First-principles data

TaNbMn2 (space group P4/mmm) / r2SCAN / interband ε2 at 3 eV 28 / interband ε2 at 5 eV 18
ordered Mg1.5Zn0.5Rh (space group Cmmm) / r2SCAN / interband ε2 at 3 eV 8.5 / interband ε2 at 5 eV 3.6
La3As2Se (space group P-3m1) / r2SCAN+rVV10 / interband ε2 at 0.5 eV 2.3 / interband ε2 at 0.75 eV 0.51 / interband ε2 at 1 eV 0.20 / interband ε2 at 1.25 eV 0.12 / interband ε2 at 1.5 eV 0.09 / interband ε2 at 2 eV 3.6
Sr2IrZn3 (space group Fmmm) / r2SCAN / interband ε2 at 0.5 eV 73 / interband ε2 at 0.75 eV 35 / interband ε2 at 1 eV 25 / interband ε2 at 1.25 eV 15 / interband ε2 at 1.5 eV 11 / interband ε2 at 2 eV 9.5
Ca3Au3Zn8 (space group Immm) / r2SCAN / interband ε2 at 0.5 eV 110 / interband ε2 at 0.75 eV 59 / interband ε2 at 1 eV 42 / interband ε2 at 1.25 eV 31 / interband ε2 at 1.5 eV 23 / interband ε2 at 2 eV 15
YScTe2 (space group P-3m1) / r2SCAN+rVV10 / interband ε2 at 3 eV 4.5 / interband ε2 at 5 eV 8.0
TiNb2Pd (space group P4mm) / r2SCAN / interband ε2 at 0.5 eV 79 / interband ε2 at 0.75 eV 84 / interband ε2 at 1 eV 62 / interband ε2 at 1.25 eV 44 / interband ε2 at 1.5 eV 40 / interband ε2 at 2 eV 29
Mg6Rh5In (space group Immm) / r2SCAN / interband ε2 at 3 eV 7.7 / interband ε2 at 5 eV 5.3
La3Ni2Sn7 (space group Cmmm) / r2SCAN / interband ε2 at 3 eV 16 / interband ε2 at 5 eV 8.1
NpNi2Ge2 (space group I4/mmm) / r2SCAN / interband ε2 at 3 eV 9.9 / interband ε2 at 5 eV 8.9
Ag2PS5 (space group Cm) / r2SCAN+rVV10 / interband ε2 at 3 eV 1.7 / interband ε2 at 5 eV 6.2
Ca5PtAu4 (space group P4/mmm) / r2SCAN / interband ε2 at 3 eV 5.2 / interband ε2 at 5 eV 4.9